Computed values

crystal & system & method & remark & result \\
\hline
amorphous InGaZnO4 (cooled at 270 K/ps) & Zn atom (with a share of the trapped electrons; neighbours O at 1.98, 2.05 and 2.23 Å; nearest metal In at 2.66 Å; 1.99 Å from the defect) at an O vacancy holding one H (charge -1; as H on metal; the missing O was bonded to 2 In, 1 Ga and 1 Zn; nearest metals In at 1.9 Å, Ga at 1.9 Å, Zn at 2.0 Å, In at 2.7 Å and Ga at 3.6 Å) & LAK on r²SCAN geometries & such values missed their lab check; a learned potential made the glass; it may ionize in a larger cell; metals trap two of the electrons, and in HSE06 such forms are almost never as stable as charge +1 & C_Q(⁶⁷Zn) 16.3 MHz; asymmetry parameter η of the electric field gradient tensor 0.64 \\
amorphous 1:3:6 indium-gallium-zinc oxide & Zn atom (bonded to 4 O; to 5 O without the defect; 3.29 Å from the defect) at an O vacancy (charge +2; the missing O was bonded to 1 Ga and 3 Zn; nearest metals Ga at 2.1 Å, Zn at 2.4 Å, Zn at 2.4 Å, Zn at 2.6 Å and Zn at 2.9 Å) & LAK on r²SCAN geometries & such values missed their lab check; a learned potential made the glass; includes a lasting rearrangement of the glass & C_Q(⁶⁷Zn) 5.5 MHz \\
amorphous ternary oxide containing indium and zinc in a mole ratio of 1 to 3 & Zn atom (bonded to 3 O; to 4 O without the defect; 1.34 Å from the defect) at an O vacancy holding one H (charge -1; as H on metal; the missing O was bonded to 4 Zn; nearest metals Zn at 1.3 Å, Zn at 1.7 Å, Zn at 1.7 Å, Zn at 2.8 Å and In at 3.3 Å) & r²SCAN & such values missed their lab check; a learned potential made the glass; it may ionize in a larger cell; metals trap two of the electrons, and in HSE06 such forms are almost never as stable as charge +1; includes a lasting rearrangement of the glass & C_Q(⁶⁷Zn) 30.8 MHz; asymmetry parameter η of the electric field gradient tensor 0.16 \\
amorphous 1:1:2 indium-gallium-zinc oxide & Zn atom (bonded to 5 O; 3.99 Å from the defect) at interstitial H (charge -1; as a hydroxyl; nearest metals Zn at 2.6 Å, Zn at 2.6 Å, Ga at 2.6 Å, Ga at 2.6 Å and In at 2.9 Å) & LAK on r²SCAN geometries & such values missed their lab check; a learned potential made the glass; metals trap two of the electrons, and in HSE06 such forms are almost never as stable as charge +1; includes a lasting rearrangement of the glass & C_Q(⁶⁷Zn) 23.4 MHz \\
amorphous 1:3:2 indium-gallium-zinc oxide & Zn atom (bonded to 4 O; 2.56 Å from the defect) at interstitial H (charge +1; as a hydroxyl; nearest metals Ga at 2.5 Å, Zn at 2.6 Å, Zn at 2.6 Å, Zn at 2.7 Å and Zn at 2.7 Å) & HSE06 on r²SCAN geometries & such values missed their lab check; a learned potential made the glass; the sign means little, as η is near 1 & C_Q(⁶⁷Zn) 25.3 MHz \\
amorphous 1:1:4 indium-gallium-zinc oxide & Zn atom (bonded to 4 O; 3.75 Å from the defect) at an O vacancy (charge +2; the missing O was bonded to 1 In and 3 Zn; nearest metals In at 1.6 Å, Zn at 2.5 Å, Zn at 2.5 Å, Zn at 2.7 Å and Ga at 3.0 Å) & r²SCAN & such values missed their lab check; a learned potential made the glass & C_Q(⁶⁷Zn) 14.8 MHz; asymmetry parameter η of the electric field gradient tensor 0.38 \\
amorphous 4:2:3 indium-gallium-zinc oxide & Zn atom (bonded to 5 O at 2.00 to 2.19 Å), defect-free, quenched sample 1 & LAK on r²SCAN geometries & such values missed their lab check; a learned potential made the glass & C_Q(⁶⁷Zn) 18.4 MHz \\
amorphous 2:1:1 indium-gallium-zinc oxide & Zn atom (neighbours O at 1.90, 1.95 and 2.02 Å; H at 1.68 Å; nearest metal Zn at 2.63 Å; 1.68 Å from the defect) at interstitial H (charge -1; as H on metal; nearest metals Zn at 1.7 Å, Zn at 1.7 Å, In at 2.5 Å, Ga at 3.0 Å and Zn at 3.2 Å) & HSE06 on r²SCAN geometries & such values missed their lab check; a learned potential made the glass; usually not the lowest form at this charge & C_Q(⁶⁷Zn) -24.2 MHz; asymmetry parameter η of the electric field gradient tensor 0.44 \\
amorphous In-Ga-Zn oxide (In:Ga:Zn = 2:2:1) & Zn atom (bonded to 3 O; to 4 O without the defect; 3.48 Å from the defect) at interstitial H (charge -1; as a hydroxyl; nearest metals In at 2.5 Å, Zn at 2.5 Å, In at 2.9 Å, Zn at 3.0 Å and In at 3.2 Å) & r²SCAN & such values missed their lab check; a learned potential made the glass; metals trap two of the electrons, and in HSE06 such forms are almost never as stable as charge +1; includes a lasting rearrangement of the glass & C_Q(⁶⁷Zn) 23.8 MHz; asymmetry parameter η of the electric field gradient tensor 0.38 \\